Relaxed structures from a DFT study of these cases:
- C on Ga's site with added H near the interface of Al2O3 on GaN(0001)
- C on Ga's site near the interface of Al2O3 on GaN(0001)

They can include metastable forms and reference structures, such as a clean host or a free molecule. Learned potentials proposed many of the starting structures, and made any amorphous part.

A periodic cell (Al52CGa74H5N75O79, charge +4), relaxed in r2SCAN:
286
Lattice="11.4785 0 0 -0.4415 11.47 0 -0.3313 -0.3754 23.6772" pbc="T T T"
N 7.876 5.491 0.045
N 0.817 10.085 0.047
N 8.758 2.45 0.103
N 2.541 4.007 0.089
N 10.969 4.787 0.143
N 6.56 0.167 0.247
N 0.354 1.692 0.191
N 4.768 6.261 0.181
N 6.983 8.549 0.168
N 3.931 9.359 0.225
N 1.704 7.06 0.262
N 10.059 7.83 0.286
N 9.177 10.896 0.267
Ga 5.185 1.482 0.675
Ga 2.176 2.197 0.69
Ga 7.372 3.733 0.668
Ga 2.567 10.626 0.742
Ga 8.32 0.729 0.846
Ga 10.485 3.009 0.765
Ga 4.33 4.468 0.752
Ga 1.239 5.246 0.807
Ga 9.585 6.008 0.804
Ga 6.573 6.748 0.78
Ga 3.499 7.567 0.828
Ga 0.354 8.35 0.822
Ga 5.696 9.826 0.845
Ga 10.983 11.34 0.78
Ga 8.706 9.089 0.875
N 5.203 1.456 2.675
N 2.125 2.221 2.669
N 10.504 2.985 2.723
N 7.404 3.737 2.68
N 4.319 4.506 2.722
N 2.554 10.64 2.724
N 10.962 11.392 2.742
N 8.299 0.7 2.786
N 1.232 5.275 2.754
N 9.612 6.027 2.762
N 6.537 6.803 2.75
N 3.442 7.576 2.776
N 0.355 8.332 2.769
N 8.732 9.106 2.814
N 5.659 9.868 2.793
Ga 3.446 0.966 3.314
Ga 0.366 1.726 3.322
Ga 5.649 3.232 3.33
Ga 2.56 3.997 3.346
Ga 0.799 10.113 3.343
Ga 6.521 0.201 3.373
Ga 8.731 2.494 3.364
Ga 10.941 4.763 3.374
Ga 7.841 5.508 3.358
Ga 4.771 6.289 3.36
Ga 1.677 7.053 3.384
Ga 10.057 7.811 3.38
Ga 6.968 8.582 3.413
Ga 3.88 9.368 3.359
Ga 9.185 10.895 3.382
N 6.526 0.205 5.346
N 3.425 0.981 5.307
N 0.362 1.736 5.306
N 8.736 2.481 5.338
N 5.636 3.25 5.306
N 2.543 4.02 5.317
N 10.93 4.765 5.345
N 7.834 5.536 5.324
N 4.749 6.332 5.331
N 0.783 10.111 5.319
N 1.651 7.063 5.353
N 10.053 7.823 5.355
N 6.965 8.623 5.378
N 3.849 9.392 5.359
N 9.206 10.899 5.372
Ga -0.059 -0.041 5.847
Ga 2.525 10.683 5.831
Ga 5.194 1.478 5.944
Ga 7.4 3.755 5.944
Ga 4.315 4.537 5.917
Ga 3.411 7.592 5.948
Ga 0.329 8.335 5.941
Ga 8.302 0.696 5.972
Ga 2.111 2.256 5.957
Ga 10.498 2.983 5.958
Ga 1.209 5.273 5.959
Ga 9.593 6.034 5.956
Ga 6.524 6.823 5.952
Ga 8.748 9.109 5.984
Ga 5.625 9.899 5.964
N 0.232 -0.124 7.91
N 5.156 1.465 7.911
N 2.101 2.295 7.938
N 10.51 2.933 7.939
N 7.395 3.74 7.905
N 4.304 4.573 7.873
N 1.173 5.256 7.949
N 9.565 6.01 7.921
N 6.519 6.864 7.912
N 3.349 7.641 7.925
N 5.534 9.927 7.935
N 8.359 0.641 7.95
N 0.252 8.223 7.962
N 8.762 9.119 7.96
N 2.216 10.815 7.961
C 0.886 10.572 8.196
Ga 8.72 2.459 8.541
Ga 5.612 3.276 8.499
Ga 2.572 4.056 8.542
Ga 4.744 6.362 8.487
Ga 6.939 8.669 8.523
Ga 6.518 0.228 8.56
Ga 3.402 1.075 8.614
Ga 0.395 1.771 8.637
Ga 10.865 4.75 8.574
Ga 7.799 5.534 8.551
Ga 1.652 6.982 8.575
Ga 9.965 7.748 8.636
Ga 3.768 9.415 8.567
Ga 9.285 10.853 8.625
N 0.629 9.361 8.814
H 1.466 9.114 9.332
N 5.581 3.296 10.427
N 4.73 6.391 10.414
N 6.46 0.287 10.507
N 8.702 2.486 10.48
N 2.564 4.066 10.502
N 10.838 4.786 10.549
N 7.775 5.566 10.517
N 6.969 8.736 10.461
N 3.738 9.466 10.521
N 3.338 0.973 10.574
N 0.327 1.696 10.622
N 1.625 7.139 10.584
N 10.037 7.788 10.595
N 9.276 10.929 10.583
Ga 7.345 3.755 11.049
Ga 1.173 5.288 11.015
Ga 6.479 6.913 11.037
Ga 10.423 2.989 11.137
Ga 4.348 4.617 11.073
Ga 3.441 7.636 11.121
Ga 8.76 9.153 11.147
Ga 5.6 9.971 11.071
Ga 8.25 0.713 11.161
Ga 5.131 1.568 11.175
Ga 2.094 2.321 11.21
Ga 9.485 6.029 11.299
Ga 0.247 8.243 11.42
O 0.722 10.13 11.448
Ga 2.544 10.724 11.377
Ga -0.168 0.032 11.526
H 8.322 0.583 12.691
O 1.016 5.116 12.832
O 6.56 7.407 12.796
O 7.252 3.385 12.863
O 4.701 4.77 12.925
O 3.859 7.556 12.911
O 5.365 10.02 12.904
O 4.794 1.897 12.957
O 1.771 2.564 13.022
O 9.132 8.964 12.988
O 10.322 3.009 13.066
O 9.001 6.139 13.163
O 0.19 7.885 13.318
O 2.609 10.952 13.281
O -0.059 0.113 13.552
Al 8.099 7.656 13.636
Al 5.549 3.304 13.757
Al 0.395 3.691 13.78
Al 5.315 8.357 13.841
Al 8.639 2.9 13.879
Al 4.003 6.086 13.916
Al 0.814 6.379 14.038
Al 4.265 10.87 14.009
Al 1.14 11.157 14.313
Al 10.47 8.958 14.36
Al 2.724 2.505 14.518
O 8.57 1.286 14.712
O -0.362 5.218 14.82
O 2.428 6.182 14.767
Al 10.135 0.424 14.927
O 6.991 8.54 14.852
O 4.087 3.55 15.025
Al 9.28 5.701 14.965
O 5.094 6.834 15.043
O 4.342 9.428 15.033
O 5.227 0.613 15.166
O 6.626 2.933 15.21
O 8.96 3.966 15.186
O 9.649 7.56 15.202
O 0.592 9.736 15.241
O 1.287 3.293 15.326
O 9.401 10.199 15.254
O 2.184 0.977 15.398
Al 6.937 1.148 15.579
O 7.518 5.868 15.695
Al 7.923 9.577 15.974
Al 6.498 7.251 16.157
O 10.808 1.349 16.291
Al 7.467 4.127 16.33
O 7.008 10.974 16.397
Al 2.427 6.493 16.521
Al 0.99 2.007 16.64
Al -0.157 5.005 16.624
Al 4.09 9.147 16.725
Al 4.665 0.885 16.843
Al 4.35 3.959 16.753
O 0.739 6.452 16.831
O 2.56 8.246 16.768
Al 0.973 9.14 16.92
O 9.719 5.748 17.025
O 7.95 8.224 17.116
Al 9.605 7.543 17.178
O 6.286 1.463 17.302
O 3.812 2.357 17.347
O 5.946 4.455 17.394
O 3.244 5.212 17.406
O 5.315 7.993 17.358
O 10.78 8.879 17.423
O -0.003 3.457 17.473
O 4.026 10.741 17.539
Al 9.872 2.314 17.692
O 8.609 3.596 17.707
Al 7.288 0.257 18.011
O 1.587 1.419 18.24
O 8.841 0.935 18.261
O 1.597 9.851 18.47
Al 9.088 5.085 18.683
O 9.766 7.285 19.037
Al 3.304 2.32 19.095
Al 5.096 7.645 19.09
Al 10.309 9.254 19.15
Al 5.904 4.607 19.235
Al 1.582 -0.053 19.26
O 2.132 3.701 19.346
O 6.009 10.797 19.253
O -0.574 10.975 19.303
O 10.598 2.132 19.372
Al 0.321 3.423 19.419
O 10.753 4.931 19.416
Al 2.938 5.325 19.395
O 4.664 5.982 19.424
O 1.698 6.649 19.422
O 3.785 8.805 19.419
O 8.719 10.08 19.359
Al 4.187 10.632 19.456
Al 9.919 0.463 19.606
O 3.481 0.572 19.635
O 4.817 3.252 19.695
O 7.582 5.111 19.67
Al 1.983 8.442 19.677
Al -0.171 6.652 19.821
O 6.526 8.058 19.945
Al 7.165 9.637 19.884
O 0.179 8.5 20.113
O 1.63 -0.304 21.15
O 9.306 0.625 21.323
O 6.758 2.086 21.317
O 0.531 3.575 21.32
O 3.05 5.134 21.314
O 4.044 10.599 21.368
O 3.388 2.279 21.52
O 5.831 4.77 21.513
O 2.091 8.635 21.496
Al 5.264 2.931 21.566
O 8.996 3.842 21.578
O 10.806 6.292 21.553
O 7.269 9.73 21.648
Al 3.205 0.44 21.697
Al 7.632 5.11 21.656
O 8.041 6.893 21.721
O 10.052 9.253 21.736
O 4.856 7.626 21.753
Al 0.508 9.567 21.773
Al 8.368 2.122 21.889
Al 2.236 3.642 21.882
Al 10.628 4.506 21.946
Al 6.656 8.046 21.907
Al 4.495 5.884 21.994
Al 9.649 7.512 22.13
Al 3.704 8.983 22.055
Al 8.79 10.48 22.116
H 0.004 1.303 22.846
H 6.261 -0.25 22.903
H 1.38 6.71 22.918
N 5.274 2.861 23.642
N 3.118 0.512 23.661

A periodic cell (Al52CGa74H5N75O79, charge +3, net moment 1 μB), relaxed in r2SCAN:
286
Lattice="11.4785 0 0 -0.4415 11.47 0 -0.3313 -0.3754 23.6772" pbc="T T T"
N 7.854 5.499 0.05
N 0.792 10.091 0.047
N 8.734 2.462 0.123
N 2.522 4.004 0.08
N 10.945 4.788 0.126
N 0.332 1.692 0.2
N 4.745 6.267 0.173
N 6.958 8.561 0.167
N 3.901 9.369 0.19
N 6.535 0.176 0.253
N 1.683 7.064 0.254
N 10.034 7.837 0.301
N 9.151 10.898 0.29
Ga 5.148 1.487 0.679
Ga 2.155 2.197 0.701
Ga 7.344 3.743 0.675
Ga 4.302 4.476 0.749
Ga 2.539 10.631 0.741
Ga 10.47 3.013 0.77
Ga 1.218 5.245 0.79
Ga 9.567 6.009 0.798
Ga 6.548 6.758 0.775
Ga 3.478 7.583 0.816
Ga 0.334 8.359 0.823
Ga 5.657 9.832 0.835
Ga 10.962 11.341 0.796
Ga 8.298 0.736 0.86
Ga 8.677 9.098 0.888
N 5.178 1.444 2.683
N 2.111 2.205 2.686
N 10.502 2.971 2.732
N 7.391 3.731 2.683
N 4.303 4.501 2.717
N 1.222 5.263 2.737
N 6.526 6.798 2.741
N 2.533 10.627 2.719
N 10.954 11.379 2.75
N 8.291 0.691 2.797
N 9.604 6.012 2.753
N 3.433 7.577 2.764
N 0.344 8.324 2.767
N 8.716 9.107 2.822
N 5.633 9.862 2.784
Ga 5.637 3.22 3.335
Ga 6.511 0.189 3.38
Ga 3.428 0.935 3.353
Ga 0.355 1.697 3.367
Ga 8.726 2.487 3.377
Ga 2.547 3.98 3.357
Ga 10.94 4.749 3.385
Ga 7.834 5.499 3.363
Ga 4.76 6.283 3.362
Ga 1.672 7.037 3.379
Ga 10.044 7.798 3.375
Ga 6.951 8.578 3.416
Ga 3.855 9.369 3.394
Ga 0.79 10.102 3.381
Ga 9.193 10.89 3.42
N 6.529 0.19 5.334
N 3.412 0.934 5.333
N 0.356 1.685 5.345
N 8.738 2.472 5.335
N 5.632 3.233 5.297
N 2.54 3.998 5.318
N 10.936 4.747 5.344
N 7.828 5.52 5.316
N 4.747 6.316 5.319
N 1.658 7.03 5.327
N 10.03 7.794 5.326
N 0.769 10.066 5.335
N 6.952 8.612 5.364
N 3.825 9.391 5.375
N 9.227 10.89 5.398
Ga 5.189 1.456 5.943
Ga 4.313 4.521 5.926
Ga 0.316 8.278 5.927
Ga 8.303 0.685 5.976
Ga 2.109 2.232 5.976
Ga 10.504 2.963 5.975
Ga 7.397 3.74 5.954
Ga 1.216 5.26 5.987
Ga 9.589 6.013 5.962
Ga 6.519 6.812 5.956
Ga 3.407 7.579 5.955
Ga 8.739 9.094 5.976
Ga 5.611 9.891 5.974
Ga 2.47 10.649 5.985
Ga -0.464 11.371 6
N 8.358 0.65 7.931
N 5.193 1.46 7.89
N 2.116 2.268 7.936
N 10.519 2.946 7.939
N 7.411 3.734 7.903
N 4.322 4.553 7.87
N 9.571 5.995 7.917
N 6.529 6.848 7.901
N 3.377 7.615 7.911
N 0.265 8.136 7.874
N 8.764 9.103 7.932
N 5.55 9.919 7.924
N 1.202 5.263 7.965
N 2.228 10.727 8.027
N -0.196 11.314 8.045
H 0.457 9.06 8.232
Ga 5.635 3.263 8.512
Ga 2.588 4.036 8.55
Ga 4.757 6.345 8.498
Ga 6.94 8.654 8.527
Ga 6.533 0.216 8.576
Ga 3.456 1.064 8.606
Ga 8.739 2.455 8.557
Ga 10.89 4.757 8.591
Ga 7.808 5.529 8.561
Ga 1.665 7.032 8.593
Ga 9.992 7.745 8.591
Ga 3.776 9.389 8.572
Ga 9.258 10.851 8.606
Ga 0.391 1.783 8.664
C 0.971 10.795 8.726
N 0.907 10.515 10.027
N 5.63 3.294 10.431
N 4.754 6.371 10.414
N 6.497 0.286 10.514
N 3.447 1.022 10.525
N 8.741 2.477 10.486
N 2.611 4.027 10.504
N 7.783 5.56 10.519
N 10.033 7.774 10.547
N 6.975 8.709 10.453
N 3.834 9.411 10.478
N 9.231 10.9 10.517
N 0.349 1.717 10.623
N 10.864 4.784 10.566
N 1.673 7.078 10.585
Ga 1.221 5.208 11.04
Ga 7.385 3.74 11.061
Ga 4.388 4.601 11.086
Ga 6.488 6.907 11.082
Ga 3.48 7.633 11.127
Ga 8.744 9.146 11.13
Ga 5.626 9.965 11.091
Ga 2.585 10.708 11.119
Ga -0.063 -0.139 11.193
Ga 8.288 0.699 11.191
Ga 5.178 1.574 11.199
Ga 2.142 2.266 11.208
Ga 10.461 2.97 11.175
Ga 9.479 5.999 11.309
Ga 0.216 7.961 11.404
H 8.362 0.573 12.716
O 6.564 7.421 12.835
O 7.312 3.355 12.867
O 4.807 4.809 12.913
O 1.11 5.008 12.858
O 3.867 7.536 12.908
O 9.078 8.928 12.926
O 5.295 10.046 12.885
O -0.138 10.536 12.866
O 4.752 1.968 12.964
O 1.846 2.444 13.021
O 2.533 10.831 12.982
O 10.393 3.005 13.087
O 9.016 6.121 13.146
O 0.206 7.751 13.236
Al 8.114 7.662 13.691
Al 5.612 3.328 13.766
Al 0.522 3.549 13.814
Al 5.278 8.44 13.831
Al 8.718 2.913 13.901
Al 4.062 6.087 13.925
Al 0.87 6.302 14.034
Al 4.104 10.965 13.964
Al 10.552 9.147 14.102
Al 1.127 11.09 14.214
Al 2.909 2.361 14.466
O 8.663 1.334 14.736
O 2.476 6.158 14.777
O -0.279 5.163 14.851
Al 9.345 5.733 14.939
O 6.961 8.65 14.855
O 5.572 0.487 15.009
O 0.41 0.752 15.044
O 4.139 3.599 14.979
O 4.217 9.466 14.973
O 3.111 0.663 15.107
O 5.088 6.902 15.069
O 9.648 7.625 15.102
O 6.67 2.985 15.224
O 8.968 4.024 15.191
O 0.684 9.598 15.177
O 9.446 10.253 15.169
Al 10.15 0.508 15.346
O 1.421 3.082 15.34
Al 7.051 1.184 15.6
O 7.53 5.964 15.648
Al 7.971 9.659 15.938
Al 6.505 7.344 16.141
Al 7.46 4.232 16.295
Al 4.551 0.837 16.506
Al 2.453 6.505 16.515
Al 0.663 1.973 16.608
O 7.294 11.117 16.565
Al 4.337 3.962 16.712
Al -0.147 5.088 16.66
Al 4.075 9.181 16.666
O 10.377 1.46 16.802
O 0.746 6.56 16.797
O 2.601 8.229 16.831
Al 0.968 9.07 16.857
O 9.735 5.832 16.955
Al 9.61 7.616 17.043
O 7.968 8.291 17.08
O 6.173 1.453 17.216
O 3.82 2.353 17.242
O 5.915 4.534 17.353
O 3.215 5.203 17.422
O 5.328 8.075 17.359
O 10.755 8.919 17.417
O 0.042 3.57 17.501
O 3.992 10.769 17.473
O 8.517 3.82 17.77
Al 9.585 2.458 18.006
Al 7.167 0.377 18.089
O 1.549 1.373 18.073
O 1.545 9.841 18.45
O 8.525 1.195 18.748
Al 9.055 5.357 18.699
Al 3.28 2.305 18.927
O 9.69 7.221 18.993
Al 5.067 7.688 19.071
Al 10.281 9.334 19.102
Al 1.544 -0.03 19.184
Al 5.88 4.641 19.177
O 5.92 10.809 19.262
O -0.621 11.041 19.295
Al 0.314 3.485 19.387
O 2.137 3.663 19.365
O 10.706 4.968 19.445
Al 2.921 5.319 19.375
O 4.641 6.018 19.425
O 1.656 6.644 19.429
O 3.743 8.824 19.442
O 8.692 10.131 19.386
Al 4.106 10.664 19.372
O 10.587 2.204 19.486
O 3.392 0.606 19.608
Al 1.935 8.451 19.642
Al 9.878 0.519 19.69
O 4.799 3.27 19.651
O 7.522 5.207 19.7
Al -0.209 6.679 19.824
O 6.494 8.102 19.949
Al 7.117 9.693 19.875
O 0.102 8.514 20.079
O 1.58 -0.285 21.137
O 0.528 3.63 21.318
O 3.031 5.146 21.305
O 3.982 10.63 21.339
O 9.329 0.645 21.424
O 6.716 2.076 21.364
Al 5.223 2.94 21.519
O 5.794 4.764 21.541
O 2.03 8.64 21.474
O 3.411 2.289 21.573
O 8.949 3.86 21.585
Al 7.589 5.132 21.627
O 10.772 6.323 21.564
Al 3.163 0.461 21.664
O 8.009 6.918 21.739
O 7.237 9.763 21.651
O 4.827 7.644 21.759
O 10.028 9.267 21.767
Al 0.471 9.592 21.758
Al 8.339 2.136 21.897
Al 2.231 3.642 21.85
Al 10.597 4.523 21.909
Al 6.624 8.074 21.886
Al 4.472 5.898 21.973
Al 3.658 9.005 21.998
Al 9.617 7.532 22.143
Al 8.764 10.485 22.138
H 6.238 -0.228 22.907
H -0.02 1.296 22.855
H 1.355 6.718 22.91
N 3.088 0.513 23.663
N 5.256 2.864 23.668

A periodic cell (Al52CGa74H5N75O79, charge +3, net moment 1 μB), relaxed in r2SCAN:
286
Lattice="11.4785 0 0 -0.4415 11.47 0 -0.3313 -0.3754 23.6772" pbc="T T T"
N 7.876 5.494 0.042
N 0.815 10.088 0.04
N 8.758 2.453 0.102
N 2.541 4.01 0.087
N 10.97 4.79 0.143
N 6.559 0.171 0.242
N 0.353 1.695 0.187
N 4.767 6.264 0.18
N 6.982 8.552 0.163
N 3.93 9.362 0.221
N 1.702 7.064 0.258
N 10.059 7.833 0.283
N 9.176 10.899 0.263
Ga 5.183 1.484 0.678
Ga 2.174 2.199 0.698
Ga 7.372 3.736 0.672
Ga 2.564 10.63 0.746
Ga 8.32 0.731 0.849
Ga 10.487 3.011 0.771
Ga 4.328 4.471 0.757
Ga 1.24 5.251 0.813
Ga 9.587 6.011 0.809
Ga 6.572 6.752 0.784
Ga 3.496 7.571 0.833
Ga 0.354 8.356 0.827
Ga 5.694 9.83 0.846
Ga 10.983 11.344 0.783
Ga 8.705 9.093 0.878
N 5.2 1.461 2.67
N 2.123 2.227 2.668
N 10.505 2.99 2.724
N 7.402 3.742 2.677
N 4.317 4.511 2.722
N 6.535 6.809 2.749
N 2.55 10.644 2.714
N 10.96 11.397 2.733
N 8.298 0.705 2.784
N 1.232 5.282 2.755
N 9.613 6.032 2.762
N 3.439 7.58 2.773
N 0.354 8.339 2.765
N 8.73 9.112 2.811
N 5.657 9.873 2.786
Ga 3.442 0.966 3.324
Ga 0.365 1.724 3.337
Ga 5.646 3.236 3.333
Ga 6.519 0.205 3.376
Ga 8.731 2.5 3.368
Ga 2.556 4 3.357
Ga 10.945 4.768 3.383
Ga 7.84 5.514 3.361
Ga 4.767 6.296 3.367
Ga 1.674 7.062 3.396
Ga 10.058 7.819 3.386
Ga 6.965 8.59 3.417
Ga 3.874 9.376 3.369
Ga 0.797 10.123 3.361
Ga 9.19 10.902 3.391
N 6.523 0.21 5.342
N 3.424 0.985 5.294
N 0.359 1.737 5.306
N 8.737 2.491 5.337
N 5.635 3.256 5.303
N 2.539 4.028 5.324
N 10.936 4.774 5.348
N 7.832 5.543 5.322
N 4.746 6.338 5.332
N 3.847 9.397 5.342
N 0.775 10.121 5.313
N 1.646 7.077 5.356
N 10.05 7.83 5.352
N 6.961 8.63 5.378
N 9.202 10.909 5.364
Ga -0.057 -0.044 5.915
Ga 5.185 1.48 5.942
Ga 7.398 3.76 5.945
Ga 4.312 4.542 5.923
Ga 2.515 10.685 5.891
Ga 8.3 0.702 5.966
Ga 2.11 2.253 5.962
Ga 10.505 2.988 5.963
Ga 1.214 5.293 5.983
Ga 9.595 6.041 5.951
Ga 6.522 6.831 5.954
Ga 3.407 7.607 5.959
Ga 0.328 8.36 5.962
Ga 8.746 9.122 5.98
Ga 5.611 9.903 5.971
N 0.195 -0.069 7.914
N 8.353 0.657 7.943
N 5.159 1.472 7.907
N 2.108 2.289 7.942
N 10.512 2.956 7.942
N 7.391 3.748 7.904
N 4.308 4.577 7.876
N 9.564 6.007 7.915
N 6.523 6.871 7.913
N 3.361 7.645 7.931
N 5.52 9.927 7.94
N 2.275 10.783 7.877
N 1.191 5.285 7.971
N 0.271 8.226 7.951
N 8.767 9.135 7.958
C 0.912 10.611 8.322
Ga 6.512 0.228 8.549
Ga 8.724 2.474 8.532
Ga 5.607 3.274 8.496
Ga 2.571 4.053 8.538
Ga 7.798 5.54 8.546
Ga 4.74 6.373 8.485
Ga 6.934 8.685 8.517
Ga 3.397 1.025 8.594
Ga 0.385 1.752 8.629
Ga 10.885 4.763 8.568
Ga 1.651 7.054 8.615
Ga 9.972 7.742 8.594
Ga 3.698 9.444 8.565
Ga 9.302 10.893 8.592
N 0.647 9.386 8.893
H -0.169 9.518 9.481
N 5.585 3.292 10.429
N 4.739 6.387 10.416
N 6.465 0.287 10.502
N 8.704 2.491 10.475
N 2.575 4.05 10.505
N 7.784 5.57 10.516
N 6.976 8.738 10.46
N 3.747 9.463 10.528
N 3.335 0.957 10.566
N 0.326 1.706 10.633
N 10.844 4.792 10.55
N 1.644 7.104 10.622
N 10.065 7.805 10.576
N 9.284 10.931 10.574
Ga 7.348 3.756 11.043
Ga 1.188 5.268 11.017
Ga 6.484 6.917 11.026
Ga 8.252 0.715 11.147
Ga 10.427 2.995 11.127
Ga 4.351 4.614 11.066
Ga 3.45 7.639 11.114
Ga 8.77 9.157 11.131
Ga 5.594 9.97 11.059
Ga 5.123 1.557 11.161
Ga 2.098 2.306 11.2
Ga 9.499 6.04 11.281
Ga 2.512 10.699 11.337
Ga 0.29 8.22 11.429
Ga 11.302 0.053 11.537
O 0.688 10.122 11.507
H 8.34 0.599 12.679
O 1.022 5.089 12.838
O 6.559 7.401 12.792
O 7.255 3.386 12.863
O 4.702 4.763 12.928
O 3.866 7.557 12.912
O 5.379 10.023 12.902
O 4.805 1.884 12.953
O 1.777 2.544 13.023
O 9.139 8.96 12.981
O 10.322 3.003 13.066
O 9.006 6.143 13.157
O 0.193 7.863 13.329
O 2.606 10.95 13.267
O -0.064 0.132 13.567
Al 8.098 7.658 13.619
Al 5.551 3.297 13.748
Al 0.4 3.668 13.774
Al 5.316 8.361 13.829
Al 8.645 2.894 13.87
Al 4.008 6.087 13.909
Al 0.819 6.357 14.033
Al 4.261 10.873 13.989
Al 1.142 11.154 14.299
Al 10.473 8.947 14.353
Al 2.728 2.491 14.514
O 8.57 1.285 14.717
O -0.363 5.209 14.823
O 2.433 6.173 14.765
O 6.995 8.536 14.846
Al 10.136 0.421 14.928
O 4.087 3.535 15.026
Al 9.281 5.699 14.953
O 5.095 6.833 15.044
O 4.341 9.431 15.023
O 5.224 0.606 15.163
O 6.621 2.929 15.21
O 8.955 3.964 15.179
O 9.654 7.554 15.207
O 0.593 9.734 15.234
O 1.288 3.279 15.325
O 9.404 10.193 15.251
O 2.188 0.965 15.403
Al 6.933 1.145 15.573
O 7.519 5.865 15.695
Al 7.925 9.573 15.967
Al 6.499 7.25 16.149
O 10.806 1.342 16.297
Al 7.467 4.123 16.323
O 7.009 10.968 16.394
Al 2.429 6.487 16.517
Al 0.99 1.999 16.637
Al -0.16 5.001 16.623
Al 4.352 3.951 16.75
Al 4.09 9.145 16.712
Al 4.659 0.879 16.837
O 0.744 6.439 16.838
O 2.559 8.242 16.763
Al 0.974 9.142 16.912
O 9.718 5.745 17.029
O 7.952 8.223 17.113
Al 9.607 7.541 17.172
O 6.282 1.455 17.299
O 3.813 2.353 17.353
O 5.947 4.449 17.393
O 3.248 5.209 17.403
O 5.316 7.996 17.353
O 10.784 8.875 17.421
O -0.005 3.453 17.471
O 4.025 10.735 17.535
Al 9.873 2.309 17.689
O 8.609 3.59 17.703
Al 7.287 0.252 18.005
O 1.583 1.416 18.24
O 8.837 0.935 18.262
O 1.597 9.85 18.466
Al 9.088 5.078 18.679
O 9.767 7.289 19.035
Al 3.309 2.319 19.101
Al 5.096 7.645 19.084
Al 10.308 9.249 19.147
Al 5.906 4.607 19.233
O 6.007 10.793 19.249
Al 1.581 -0.056 19.258
O 2.132 3.701 19.341
O 8.717 10.078 19.35
O -0.575 10.972 19.301
O 10.597 2.13 19.372
Al 0.321 3.422 19.416
O 10.753 4.93 19.413
Al 2.939 5.323 19.391
O 4.666 5.982 19.416
O 1.7 6.647 19.422
O 3.784 8.803 19.414
Al 4.185 10.629 19.451
Al 9.917 0.46 19.604
O 3.482 0.569 19.629
O 4.82 3.253 19.697
O 7.584 5.109 19.667
Al 1.983 8.441 19.674
Al -0.172 6.651 19.818
O 6.526 8.057 19.94
Al 7.165 9.635 19.88
O 0.18 8.499 20.11
O 1.63 -0.304 21.145
O 9.303 0.624 21.319
O 6.76 2.091 21.314
O 0.532 3.578 21.316
O 3.054 5.131 21.309
O 4.043 10.598 21.363
O 3.384 2.278 21.509
O 5.833 4.775 21.51
O 10.804 6.292 21.549
O 2.092 8.636 21.491
Al 5.266 2.935 21.57
O 8.997 3.844 21.576
O 7.269 9.73 21.641
Al 3.203 0.439 21.699
Al 7.633 5.112 21.662
O 8.041 6.894 21.715
O 4.855 7.627 21.747
O 10.049 9.253 21.727
Al 0.509 9.567 21.773
Al 8.369 2.124 21.892
Al 2.236 3.643 21.885
Al 6.655 8.046 21.908
Al 10.629 4.507 21.95
Al 4.494 5.886 21.997
Al 9.648 7.513 22.13
Al 3.704 8.984 22.055
Al 8.788 10.48 22.116
H 0.004 1.309 22.842
H 6.261 -0.245 22.898
H 1.378 6.713 22.915
N 5.272 2.865 23.637
N 3.117 0.515 23.656
